DFT results

Within r2SCAN meta-GGA, a neutral O self-interstitial (O$_{\mathrm{i}}$) in NaO$_{2}$Br (P2$_{1}$/c) (32-site supercell) is found to have a largest displacement of a host atom of 0.445 Å.
A neutral C interstitial in MgPt2Ga (P63/mmc) (32-atom cell) was studied in r2SCAN meta-GGA, where its largest displacement of a host atom equals 1.941 Å.
A neutral Ni self-interstitial (Ni$_{\mathrm{i}}$) in hafnium nickel germanide (HfNiGe) (F-43m) (24-site supercell) was studied in r2SCAN meta-GGA, where its largest displacement of a host atom equals 0.074 Å.
Within r2SCAN meta-GGA, neutral F in an interstitial position (F$_{\mathrm{i}}$) in ordered CsBr$_{0.6}$I$_{0.4}$ (C2/m) (30-site supercell) is found to have a largest displacement of a host atom of 0.570 Å.